Calculated properties

| formula | system | theory | remark | result |
|---|---|---|---|---|
| the gas-phase dissociative ionization e⁻ + Sn(OH)(acac) → Sn(OH)⁺ + acac + 2 e⁻ | acac: acetylacetonato | B2GP-PLYP-D3(BJ)//ωB97X-D3(BJ) | not checked against measurements | thermochemical threshold energy at 0 K 10.72 eV |
| gas-phase reaction CH3C(CH3)C(CH3)CH3 → CH3C(CH3)CCH3 + CH3 | - | ωB97M-V//PBE0-D3(BJ) in PySCF | not checked against measurements | reaction enthalpy at 298 K 405.5 kJ/mol |